Computed values

Compound; Symmetry; System; Functional; Remark; Computed bandgap [eV]; experiment
Fr2MoOI5; I4mm, no. 107; -; HSE06; not the ground state; 1.7; -
delafossite LaCuO2; R-3m; +2.4% biaxial strain in the (0001) plane; HSE06; -; 3.7; -
CsRbZnTe; F-43m; -; TASK; -; 2.8; -
YScIn2N4; Pmm2, no. 25; -3% strain applied along the [001] axis; GW (G0W0 from HSE06); -; 2.7; -
Al3PAsSb; C222; -3% uniaxial strain along [010], other dimensions held; evGW0@r2SCAN; -; 1.5; -
PoTeCl2; C2/m, no. 12; -; r2SCAN+D3(BJ)-ATM; -; 0.7; -
Mg5ZnO6; P-3m1; at 5 GPa; DSH; -; 7.3; -
Ti2Pd; Fmmm, no. 69; -; HSE06; -; 0.0; -
PbTa2O6; P4/mmm; +2.25% uniaxial strain along [001], other dimensions held; HSE06; -; 3.1; -
chalcopyrite beryllium silicon nitride; I-42d, no. 122; (110) in-plane biaxial strain of +2%; r2SCANh; -; 4.9; -
ScGaAl2N4; Pm, no. 6; 16 GPa; DSH; -; 5.2; -
Al4PAs3; R3m, no. 160; 4 GPa; LC-ωPBE; -; 6.9; -
TiSn3S8; R-3m, no. 166; -; r2SCAN+rVV10; -; 0.9; -
TiTa2Si6; C222, no. 21; -; HSE06; -; 0.0; -
Cd2GeO4; C2/m; -; r2SCANh; -; 1.9; Cd2GeO4 (amorphous): optical gap = 3.4 eV
Rb2SeCl4IBr; I4mm, no. 107; +2.4% equibiaxial strain in (110), other strain components zero; SCAN+rVV10; -; 2.0; -